Compound  Symmetry  System  Theory  Remark  Result
Sn15ReTe16  R3m  -  r2SCAN+rVV10  the magnetic order is undecided  magnetic moment 0.03 μB/atom
Al<sub>8</sub>Ge  I4/mmm  Fe interstitial defect  r²SCAN  -  volume that one added Fe atom takes up 18.0 Å³; change of the cell's net moment with one Fe atom added 0.00 μB